Q: What does LAK on r2SCAN geometries give for a Zn atom (bonded to 4 O; 3.86 Å from the defect) at interstitial H (charge +1; as a hydroxyl; nearest metals In at 2.4 Å, In at 2.6 Å, Ga at 2.9 Å, In at 3.0 Å and Ga at 3.1 Å) in amorphous InGaZnO4 (remark: such values missed their lab check; a learned potential made the glass)?
A: The ⁶⁷Zn quadrupolar coupling constant C_Q is 16.4 MHz.

Q: What does HSE06 on r2SCAN geometries give for a Zn atom (neighbours O at 1.95, 1.99 and 2.01 Å; H at 1.63 Å; nearest metal Zn at 2.81 Å; 1.63 Å from the defect) at an O vacancy holding one H (charge -1; as H on metal; the missing O was bonded to 4 Zn; nearest metals Zn at 1.8 Å, Zn at 1.9 Å, Zn at 2.2 Å, Zn at 2.8 Å and Zn at 3.4 Å) in amorphous InZnO_x (In/Zn = 1/5) (remark: such values missed their lab check; a learned potential made the glass; it may ionize in a larger cell; metals trap two of the electrons, and in HSE06 such forms are almost never as stable as charge +1)?
A: The ⁶⁷Zn quadrupolar coupling constant C_Q is -15.0 MHz and the quadrupolar asymmetry parameter η$_Q$ is 0.42.

Task: estimate the r²SCAN result for a Zn atom (neighbours O at 1.90, 1.97 and 2.02 Å; H at 1.72 Å; nearest metal Zn at 2.75 Å; 1.72 Å from the defect) at an O vacancy holding one H (charge -1; as H on metal; the missing O was bonded to 1 In and 2 Zn; nearest metals Zn at 1.8 Å, Zn at 2.0 Å, In at 2.2 Å, In at 3.2 Å and Zn at 3.3 Å) in amorphous InZnO_x (In/Zn = 1/2) (remark: such values missed their lab check; a learned potential made the glass; it may ionize in a larger cell; metals trap two of the electrons, and in HSE06 such forms are almost never as stable as charge +1).
Answer: ⁶⁷Zn quadrupolar coupling constant C_Q 11.1 MHz and quadrupolar asymmetry parameter η$_Q$ 0.39

Q: What does HSE06 on r2SCAN geometries give for a Zn atom (with a share of the trapped electrons; neighbours O at 1.98, 2.01 and 2.01 Å; nearest metal Zn at 2.45 Å; 2.57 Å from the defect) at interstitial H (charge -1; as a hydroxyl; nearest metals Zn at 2.3 Å, Zn at 2.5 Å, Zn at 2.6 Å, In at 2.7 Å and Zn at 3.0 Å) in amorphous InZnO_x (In/Zn = 1/3) (remark: such values missed their lab check; a learned potential made the glass; it may ionize in a larger cell; metals trap two of the electrons, and in HSE06 such forms are almost never as stable as charge +1)?
A: The ⁶⁷Zn quadrupolar coupling constant C_Q is -12.5 MHz and the quadrupolar asymmetry parameter η$_Q$ is 0.61.

Q: What does LAK on r2SCAN geometries give for a Zn atom (bonded to 5 O; 3.87 Å from the defect) at interstitial H (charge -1; as a hydroxyl; nearest metals In at 2.6 Å, In at 2.6 Å, Ga at 2.7 Å, Zn at 2.8 Å and In at 3.1 Å) in In-Ga-Zn oxide (amorphous, 3:1:2 metal atomic ratio) (remark: such values missed their lab check; a learned potential made the glass; it may ionize in a larger cell; metals trap two of the electrons, and in HSE06 such forms are almost never as stable as charge +1)?
A: The ⁶⁷Zn quadrupolar coupling constant C_Q is 27.3 MHz.

Task: estimate the LAK on r2SCAN geometries result for a Zn atom (bonded to 5 O at 2.01 to 2.17 Å) in amorphous In-Ga-Zn oxide (In:Ga:Zn = 1:1:2) (defect-free, quenched sample 1) (remark: such values missed their lab check; a learned potential made the glass; the sign means little, as η is near 1).
Answer: ⁶⁷Zn quadrupolar coupling constant C_Q -17.3 MHz

Task: estimate the LAK on r2SCAN geometries result for a Zn atom (bonded to 5 O; to 4 O without the defect; 3.07 Å from the defect) at an O vacancy holding two H (charge 0; as two H on metals; the missing O was bonded to 1 Ga and 3 Zn; nearest metals Ga at 1.8 Å, Zn at 2.0 Å, Zn at 2.2 Å, Zn at 2.2 Å and Ga at 3.0 Å) in In-Ga-Zn oxide (amorphous, 1:3:2 metal atomic ratio) (remark: such values missed their lab check; a learned potential made the glass).
Answer: ⁶⁷Zn quadrupolar coupling constant C_Q -18.3 MHz

Q: What does LAK on r2SCAN geometries give for a Zn atom (bonded to 4 O at 1.89 to 2.09 Å) in In-Ga-Zn oxide (amorphous, 1:3:6 metal atomic ratio) (defect-free quenched configuration #3) (remark: such values missed their lab check; a learned potential made the glass)?
A: The ⁶⁷Zn quadrupolar coupling constant C_Q is 30.5 MHz.